First-principles data

BiS2 (C2/m) | r2SCAN+rVV10 | ionization potential (IP) of the isolated layer: 5.90 eV | monolayer electron affinity: 4.12 eV | monolayer thickness excluding van der Waals radii: 3.09 angstrom | basal spacing of the crystal: 4.53 angstrom | distance of closest approach between atoms of different layers: 3.28 angstrom
YBiO<sub>3</sub> (R3c, no. 161), substitutional zirconium impurity at the yttrium site, in the growth that favours it most | r2SCAN with HSE06 band edges (remark: further charges may be stable) | formation energy at the VBM for charge state +1: -1.97 eV
NbSiSb (P4/nmm, no. 129), (001) face, top layer Sb, then Nb | DFT-r2SCAN | surface energy: 0.88 J m-2
4H-SiC (P6<sub>3</sub>mc, no. 186), complex of a silicon vacancy and a substitutional magnesium impurity at the silicon site | DFT-r2SCAN (remark: Mg_Si–v_Si can rearrange into a lower defect; v_Si can rearrange into a lower defect) | association energy (positive = bound) for Mg<sub>Si</sub><sup>+</sup> + V<sub>Si</sub><sup>0</sup> -> (Mg<sub>Si</sub>–V<sub>Si</sub>)<sup>+</sup>: 0.65 eV
Zr<sub>2</sub>NbPd (P4/mmm, no. 123), (001) face, top layer a half layer of Pd, then Zr | DFT-r2SCAN | Δz of surface Pd (positive away from the slab center): -0.25 angstrom
ilmenite-type MgGeO<sub>3</sub>, magnesium vacancy, in the growth that favours it most | r2SCAN with HSE06 band edges (remark: further charges may be stable) | defect formation energy E^f for a mid-gap Fermi level: 2.00 eV
FeN (F-43m), (331) surface, ending in N over Fe, from the bulk band edges | DFT-r2SCAN | electron affinity: 5.02 eV
CdInPS (R3m, no. 160), indium vacancy | r2SCAN+rVV10 with HSE06 band edges (remark: further charges may be stable) | (3+/+) level relative to the valence band maximum: 0.27 eV | (3+/+) level's depth below the conduction band minimum: 1.31 eV | (+/−) level relative to the valence band maximum: 1.23 eV | (+/−) level's depth below the conduction band minimum: 0.35 eV | (−/2−) level relative to the valence band maximum: 1.27 eV | (−/2−) level's depth below the conduction band minimum: 0.31 eV